Simulation summary

r2SCAN on HSE06 geometries gives Ni_Al in aluminium nitride (charge -1, spin 1, about Cs symmetry, nucleus: Ni with 4 N at 2.01 to 2.03 Å, part of the defect and with the most spin) (remark: not checked against measurements) a ⁶¹Ni quadrupole coupling constant of -28.7 MHz.

r2SCAN on HSE06 geometries gives Ni_Ti in anatase (titanium(IV) oxide) (charge +2, spin 1, about C2 symmetry, nucleus: Ni with 6 O at 1.84 to 1.86 Å, part of the defect, 1.84 Å from the atom with the most spin) (remark: not checked against measurements; a lower, rearranged state exists) a ⁶¹Ni quadrupole coupling constant of -18.0 MHz.